Computed values

Compound; Space group; Case; Method; Remark; Result; lab value
C5N4; R3c; +6.75% shear strain between [1-100] and [11-20]; rev-vdW-DF2; doubtful; electron effective mass 2.14 electron masses; -
TiTe2; P63mc; on the lattice of ZrTe2; mBEEF; doubtful: the average over energy may be far from the value at the Fermi level itself, and can even change the other way; density of states within about 0.2 eV of the Fermi level 0.458 states/eV per atom; -
ordered Ge0.25Si0.75; P3m1; -; HSE; -; theoretical band gap 0.9 eV; -
Rh-Pt-Ni-Ga compound RhPtNiGa; F-43m; +2.25% biaxial strain in the (110) plane; DFT-LDA; -; volume 13 Å³ per atom; -
ordered MoS1.5Se0.5; R3m; -; HSE06+D3(BJ); -; theoretical smallest direct gap 1.289 eV; -
Zr6RuRh; I4/mmm; -2.4% biaxial strain in the (001) plane; r²SCAN; -; "density of states within about 0.2 eV of the Fermi level 0.920 states/eV per atom; energy relative to the unstrained cell 14.45 meV/atom; mean in-plane stress, positive in tension -4.604 GPa"; -
Rh-Pd-In compound RhPdIn2; P4/mmm; started as P4/mmm (form 2); GGA-PBEsol; -; "transverse speed of sound in a polycrystal 1.840 km/s; elastic Debye temperature 242.4 K"; -
Mg3SnSi2O8; C2/m; -; evGW0@PBEsol; -; theoretical band gap 4.0 eV; -
BaSrCaFeSe6; P42/mmc; -; SOGGA; -; magnetic moment 0.3 μB per atom; -
C6H6IP; P21/m; -1.6% uniaxial strain along [010]; r²SCAN+D3(BJ); doubtful; hole mass (harmonic mean over directions) 3.004 m_e; -
Ba2AgAu4Sb3 (barium silver gold antimonide); P-4m2; -; vdW-DF-cx; -; density of states within about 0.2 eV of the Fermi level 0.286 states/eV per atom; -
RuIr3O8 (ruthenium iridium oxide); Immm; -; r²SCAN; -; volume 11 Å³ per atom; -
YTlSeTe; P-6m2; -; HSE; -; "theoretical smallest direct gap 2.547 eV; shear modulus (Hill average) 20.60 GPa; Young's modulus (Hill average) 52.00 GPa; elastic constant C11 63.64 GPa; elastic constant C12 22.37 GPa; elastic constant C13 22.78 GPa"; -
Cu2InBTe4; I-4; -; r²SCAN+D3(BJ); -; theoretical band gap 1.0 eV; -
wurtzite cadmium selenide; P63mc; +2.25% shear strain between [11-20] and [0001]; GGA-PBEsol; -; electron effective mass 0.05 electron masses; unstrained CdSe (P63mc): electron mass = 0.13 m_e (at Γ)
AuCu3-type YTl3; Pm-3m; on the lattice of UTl3; MACE-MPA-0 (machine-learned potential); -; highest zone-centre vibration of the computed cell 112.8 cm⁻¹; -
CaIrO3-type magnesium metagermanate; -; +2% biaxial strain in the (100) plane; optB86b-vdW; -; "onset of strong absorption (10 per μm) 4.404 eV; reflectance at 589 nm 12.01 %; refractive index at 589 nm 2.061; extinction coefficient at 589 nm 0.000; refractive index at 193 nm 2.312; extinction coefficient at 193 nm 0.401"; unstrained MgGeO3 (phase not stated): refractive index = 1.741 (at 589 nm, least principal value)
YScTl2Se4; P2/m; -; HSE; -; formation energy -1.5 eV per atom; -
C16H10CdN4O2; P-1; -; rVV10; -; formation energy -0.2 eV per atom; -
BaCa3Se4; P4/mmm; -; r²SCAN; -; volume 29 Å³ per atom; -
Rb4HgP2 (rubidium mercury phosphide); R-3m; -; r²SCAN; -; volume 40 Å³ per atom; -
Sc4AgZn2Al; C2/m; R-3m order; r²SCAN; -; density of states within about 0.4 eV of the Fermi level 0.692 states/eV per atom; -
Ru-Ni-Co compound Ru3Ni2Co2; R-3m; -; MACE-MPA-0 (machine-learned potential); -; formation energy 0.2 eV per atom; -
Hf5C4O; Immm; -; GGA-PBEsol; -; bulk modulus 242 GPa; -